| Formula | System | Method | Remark | Initial-state chemical shift of the Zn 1s binding energy from its mean in the defect-free film [eV] | ΔEB(Zn 1s, initial state) with respect to the same site in the defect-free cell [eV] |
|---|---|---|---|---|---|
| melt-quenched amorphous InGaZnO4 (quench rate 3 K/ps) | Zn atom (bonded to 4 O and 1 H; to 4 O without the defect; 1.92 Å from the defect) at interstitial H (charge -1; as H on metal; nearest metals Zn at 1.6 Å, Zn at 1.9 Å, In at 2.5 Å, Zn at 2.7 Å and In at 2.8 Å) | DFT-r2SCAN | not checked against measurements; a learned potential made the glass; usually not the lowest form at this charge; includes a lasting rearrangement of the glass; without the cell's charged background, about 0.2 eV higher per unit of positive charge; with the core hole its sign may differ | -0.04 | 0.00 |
| amorphous InZnO_x (In/Zn = 1/1) | Zn atom (bonded to 4 O; 2.31 Å from the defect) at interstitial H (charge +1; as a hydroxyl; nearest metals Zn at 2.2 Å, Zn at 2.3 Å, In at 2.4 Å, Zn at 2.8 Å and In at 2.9 Å) | DFT-r2SCAN | not checked against measurements; a learned potential made the glass; without the cell's charged background, about 0.2 eV higher per unit of positive charge; with the core hole its sign may differ | -0.11 | 0.06 |
| amorphous In-Zn oxide (In:Zn = 1:3) | Zn atom (bonded to 3 O; to 4 O without the defect; 3.52 Å from the defect) at an O vacancy holding one H (charge -1; as H on metal; the missing O was bonded to 1 In and 3 Zn; nearest metals Zn at 1.9 Å, Zn at 2.0 Å, Zn at 2.1 Å, In at 2.1 Å and Zn at 3.0 Å) | DFT-r2SCAN | not checked against measurements; a learned potential made the glass; it may ionize in a larger cell; metals trap two of the electrons, and in HSE06 such forms are almost never as stable as charge +1; without the cell's charged background, about 0.2 eV higher per unit of positive charge; with the core hole its sign may differ | 0.65 | 0.06 |
| a-In–Ga–Zn–O with cation ratio In:Ga:Zn = 5:1:6 | Zn atom (bonded to 4 O; 3.58 Å from the defect) at an O vacancy holding one H (charge +1; as H on metal; the missing O was bonded to 1 In, 1 Ga and 1 Zn; nearest metals Ga at 1.8 Å, In at 2.0 Å, Zn at 2.8 Å, In at 3.4 Å and Zn at 3.7 Å) | DFT-r2SCAN | not checked against measurements; a learned potential made the glass; without the cell's charged background, about 0.2 eV higher per unit of positive charge; with the core hole its sign may differ | 0.21 | 0.02 |